Simulation summary

compound  space group  system  theory  remark  result
P2Se3  P21/c, monoclinic  -  PBE+D3(BJ)  -  hole mass (harmonic mean over directions) 0.758 m_e; shear modulus (Hill average) 15.13 GPa; Young's modulus (Hill average) 36.42 GPa; Poisson's ratio (Hill average) 0.204
cubic antiperovskite Ca3GeO  Pm-3m, cubic  -  GGA-PBEsol  doubtful  lowest optical phonon at the zone centre (negative if imaginary) 102.8 cm⁻¹
VSe2  -  atomically thin sheet  WC  -  work function 5.2 eV
W2Cu  Fm-3m, cubic  -  EAM (force field)  -  longitudinal speed of sound in a polycrystal 4.275 km/s; transverse speed of sound in a polycrystal 1.750 km/s; elastic Debye temperature 228.4 K